1. monoclinic Y2Zr2O7 (yttrium zirconate) (C2/m): GGA-PBEsol atomic volume 16 A^3/atom
2. BaPdGa (P213), (110) surface, 9.6 Å film: HSE12 calculated energy gap 0.0 eV